[r²SCAN+rVV10] orthorhombic CuSiO3 in Pmma, substitutional niobium impurity at the silicon site (Nb_Si), 12.5% Nb doping (remark: not the ground state): a-axis lattice constant = 8.272 angstrom, length of lattice vector b = 2.885 angstrom, c-axis length = 4.765 angstrom, average distance from the impurity site to the 4 nearest atoms = 1.861 angstrom, relative change in mean atomic volume = 1.497 %